According to DFT (PBEsol), trigonal Zn6Cd2S5Se3 (P3m1) (under biaxial strain of +1.5% in the (11-20) plane, other dimensions fixed) has a mean electron mass of 0.11 electron masses.
At the WC level, orthorhombic OsTeSe (Pmn2_1) shows a mean electron mass of 0.38 electron masses.
According to DFT (PBEsol), a 2D form of Pt2TiS2Se4 (+2% uniaxial strain along the shortest lattice vector) has a mean electron mass of 0.89 electron masses.
According to PBE+D3(BJ), trigonal Zn2CdMgS4 (P3m1) (+1.5% axial strain along [11-20] at fixed cross-section) has a mean electron mass of 0.18 electron masses.
According to DFT (PBE), trigonal Pb2Mg2Se3Te (P3m1) has a mean electron mass of 0.67 electron masses.
At the DFT (r2SCAN) level, orthorhombic ZnBe3O4 (Amm2) ([010] axis strained uniaxially by +0.75%) shows a mean electron mass of 0.47 electron masses.
At the DFT (PBEsol) level, orthorhombic CdYRbN2 (P222) ((100) plane strained biaxially by -1.2%) shows a mean electron mass of 0.31 electron masses.
According to DFT (PBEsol), cubic AgLi7O4 (P-43m) has a mean electron mass of 0.53 electron masses.
At the rVV10 level, trigonal GeBi3SbTe7 (P3m1) ((0001) plane strained biaxially by -1.5%) shows a mean electron mass of 0.11 electron masses.
According to DFT (PBE), a 2D form of Sn2GeSe6 has a mean electron mass of 0.30 electron masses.
According to rSCAN, YNbO4 (Cmmm) has a mean electron mass of 0.86 electron masses.
At the rSCAN level, cubic rubidium hexaiodoplatinate (Rb2PtI6) (Fm-3m) shows a mean electron mass of 0.38 electron masses.
At the DFT (PBEsol) level, WMoO6 (P21) (+2.25% uniaxial strain along [100], other dimensions held) (remark: doubtful: a control may not isolate what it is meant to, or may not be quite as described) shows a mean electron mass of 0.45 electron masses.
At the DFT (PBE) level, cubic Hf3GeO8 (P-43m) (under biaxial strain of +2% in the (111) plane, other dimensions fixed) shows a mean electron mass of 1.53 electron masses.
According to DFT (r2SCAN), orthorhombic Ti2LuCsO6 (Amm2) (under 1.5 GPa) has a mean electron mass of 1.71 electron masses.
At the mBJ level, rhombohedral ordered Sn0.75Si0.25O2 (R-3) ((0001) plane strained biaxially by +1.6%) shows a mean electron mass of 0.24 electron masses.
At the DFT (PBEsol) level, RbCaI3 (Pnma) shows a mean electron mass of 0.73 electron masses.
According to DFT (PBEsol), hexagonal Sc5GaN6 (P-6m2) has a mean electron mass of 0.50 electron masses.
According to DFT (PBE), NaAgS (Pnma) (at 8 GPa) (remark: doubtful: the gap is so narrow that the bands may be inverted) has a mean electron mass of 0.10 electron masses.
At the DFT (PBE) level, Hf2ZrTiO8 (Cm) (+1.5% uniaxial strain along [001]) shows a mean electron mass of 1.02 electron masses.
At the DFT (PBEsol) level, monoclinic In2GeSiO7 (Cm) (under +2.25% shear between [001] and [010]) shows a mean electron mass of 0.30 electron masses.
At the DFT (LDA) level, tetragonal TaNaSO2 (P4/mmm) (under biaxial strain of +2% in the (110) plane, other dimensions fixed) shows a mean electron mass of 0.27 electron masses.
At the DFT (PBE) level, HfTi3O8 (C2/m) (-1% biaxial strain in the (100) plane) (remark: doubtful) shows a mean electron mass of 0.90 electron masses.
According to SCAN, rhombohedral AlScY2N4 (R3m) has a mean electron mass of 0.28 electron masses.
At the PBE+D3(BJ) level, rhombohedral Zn2AsI (R3m) shows a mean electron mass of 0.09 electron masses.
At the mBJ level, trigonal ordered Ga0.125Al0.875N (P3m1) shows a mean electron mass of 0.37 electron masses.
According to DFT (r2SCAN), cubic aluminum fluoride (AlF3) (Pm-3m) ((001) plane strained biaxially by +2%) has a mean electron mass of 0.56 electron masses.
At the DFT (r2SCAN) level, trigonal InY2N3 (P-3m1) shows a mean electron mass of 0.44 electron masses.
At the DFT (r2SCAN) level, monoclinic TaPb2ScO6 (C2/m) shows a mean electron mass of 0.32 electron masses.
At the DFT (PBEsol) level, orthorhombic GeZrTi2O8 (Imm2) (in the HfZrTi2O8 lattice) shows a mean electron mass of 0.81 electron masses.
At the GFN1-xTB (tight binding) level, a 2D form of ordered MoSe0.5S1.5 shows a mean electron mass of 0.55 electron masses.
According to DFT (PBEsol), Cs2Pb2Br3I3 (Pmmm) (at 2 GPa) has a mean electron mass of 0.12 electron masses.